Computed values

G0W0@ωB97X-D3(BJ)//ωB97X-D3(BJ) predicts that gaseous SiCl4(NHMe2) (name: tetrachloro(dimethylamine)silicon) has a vertical ionization energy from occupied level 1 (counted from the HOMO, degenerate levels as one) of 10.6 eV, a vertical ionization energy from occupied level 2 (counted from the HOMO, degenerate levels as one) of 11.3 eV, a vertical ionization energy from occupied level 3 (counted from the HOMO, degenerate levels as one) of 11.5 eV, a vertical ionization energy from occupied level 4 (counted from the HOMO, degenerate levels as one) of 11.6 eV, a vertical ionization energy from occupied level 5 (counted from the HOMO, degenerate levels as one) of 12.4 eV and a vertical ionization energy from occupied level 6 (counted from the HOMO, degenerate levels as one) of 13.9 eV.
G0W0@ωB97X-D3(BJ)//ωB97X-D3(BJ) gives gaseous SiHEt3 (name: triethylsilane) a vertical ionization energy from occupied level 1 (counted from the HOMO, degenerate levels as one) of 10.3 eV, a vertical ionization energy from occupied level 2 (counted from the HOMO, degenerate levels as one) of 11.1 eV, a vertical ionization energy from occupied level 3 (counted from the HOMO, degenerate levels as one) of 12.4 eV, a vertical ionization energy from occupied level 4 (counted from the HOMO, degenerate levels as one) of 12.7 eV, a vertical ionization energy from occupied level 5 (counted from the HOMO, degenerate levels as one) of 12.9 eV and a vertical ionization energy from occupied level 6 (counted from the HOMO, degenerate levels as one) of 13.3 eV.